With RPBE ΔSCF on r2SCAN+rVV10 geometries, we obtain for a Cl atom (bonded to Mo, and to W of the surface; one of 2 alike) of intact adsorbed MoCl5 on clean W(110) (θ = 0.88 nm⁻²) (remark: its lab check passed, but had no case like this; may be in another magnetic state; at best metastable, as a reacted form is lower) a core-level Cl 2p3/2 binding energy (from the Fermi level, calibrated to one measured line) of 198.70 eV. With PBEsol ΔSCF on r2SCAN+rVV10 geometries, we obtain for a Cl atom (bonded to Si of the surface; one of 3 alike) of reacted GaCl3 (split into Ga (on Si) and 3 × Cl (on Si)) on clean Si(100)-p(2×2) with buckled dimers (θ = 0.85 nm⁻²) (remark: its lab check passed, but had no case like this; other products may be lower) a core-level Cl 2p3/2 binding energy (from the vacuum level of the adsorbate-free surface, calibrated to one measured line) of 204.07 eV. Calculations on a Cl atom (bonded to B; one of 3 alike) of intact adsorbed BCl3 on amorphous Si$_{3}$N$_{4}$ with NH$_{2}$ and NH surface densities of 4.3 and 4.3 nm⁻², respectively (θ = 0.86 nm⁻²) with PBEsol ΔSCF on r2SCAN+rVV10 geometries (remark: its lab check passed, but had no case like this; one small patch, and a learned potential made the glass; the surface is metastable, as it has a lower form) yield a core-level Cl 2p3/2 binding energy (from the vacuum level of the adsorbate-free surface, calibrated to one measured line) of 202.89 eV. With PBEsol ΔSCF on r2SCAN+rVV10 geometries, we obtain for a Cl atom (in Cl3Ta; bonded to Ta; accepting an H bond from O; Cl-Ta 2.33 Å; one of 2 alike) of the adsorbed product of the step O-H* + O-TaCl4* → (O)2TaCl3* + HCl (earlier: TaCl5 binds at O-H and loses Cl as HCl) on am-SiO$_{2}$ with a surface OH concentration of 4.1 per nm² (θ = 0.69 nm⁻²) (remark: its lab check passed, but had no case like this; one small patch, and a learned potential made the glass; the surface is metastable, as it has a lower form; the product may have lower forms) a core-level Cl 2p3/2 binding energy (from the vacuum level of the adsorbate-free surface, calibrated to one measured line) of 205.46 eV. With RPBE ΔSCF on r2SCAN+rVV10 geometries, we obtain for a Cl atom (in Cl3Hf; bonded to Hf, and to Rh of the surface; one of 2 alike) of the adsorbed product of the step HfCl4 → HfCl3* + Cl* on bare Rh(111) (coverage 1.01 per nm²) (remark: its lab check passed, but had no case like this; the product may have lower forms) a core-level Cl 2p3/2 binding energy (from the Fermi level, calibrated to one measured line) of 198.77 eV. Calculations on a Cl atom (bonded to Hf, and to Si of the surface; one of 2 alike) of intact adsorbed HfCl4 on CoSi$_{2}$(111) (bare, Si-Co-Si termination) (θ = 0.91 nm⁻²) with r2SCAN ΔSCF on r2SCAN+rVV10 geometries (remark: its lab check passed, but had no case like this; at best metastable, as a reacted form is lower) yield a core-level Cl 2p3/2 binding energy (from the Fermi level, calibrated to one measured line) of 198.79 eV. Calculations on a Cl atom (in Cl3Ge; bonded to Ge; one of 3 alike) of reacted GeCl4 (split into Cl3Ge (on Ge) and Cl (on Si)) on (2×1)-reconstructed Si$_{0.5}$Ge$_{0.5}$(100) with each dimer atom capped by a single H (θ = 0.82 nm⁻²) with HSE06 ΔSCF on r2SCAN+rVV10 geometries (remark: its lab check passed, but had no case like this; one random arrangement of the alloy; other products may be lower) yield a core-level Cl 2p3/2 binding energy (from the vacuum level of the adsorbate-free surface, calibrated to one measured line) of 203.61 eV. Calculations on a Cl atom (bonded to 3 Ir of the surface) of the adsorbed product of the step HfCl4 → HfCl3* + Cl* on bare Ir(111) (coverage 0.98 per nm²) with r2SCAN ΔSCF on r2SCAN+rVV10 geometries (remark: its lab check passed, but had no case like this; the product may have lower forms) yield a core-level Cl 2p3/2 binding energy (from the Fermi level, calibrated to one measured line) of 198.74 eV.